rev-vdW-DF2//r²SCAN+rVV10 run on amorphous HfO₂ with an OH density of 6.7 nm⁻² and an adsorbed O-Ru(cymene)(chd·H)* left by O-H* + Ru(cymene)(chd), reaction Ru(cymene)(chd·H)* + H2 → RuH(cymene)(chd·H)* + H* (with that H on an atom that held the fragment), surface cell area 1.19 nm² (remark: not checked against measurements; a product has no bond to the surface, and might desorb; one patch of a glass that a learned potential made; other bonds change too) finished: reaction energy (from the separated reactants to the adsorbed products) = -0.49 eV
rev-vdW-DF2//r²SCAN+rVV10 run on bare Cu(100) surface, reaction [C4H9S]* + MoCl5 → Cl* + [C4H9S]MoCl4 at a full inhibitor layer of butanethiol (bound by BuSH → C4H9S* + ½ H2; 5.9 per nm²), surface cell area 1.01 nm² (remark: not checked against measurements; other bonds change too) finished: reaction energy (from the separated reactants to the separated products) = 0.08 eV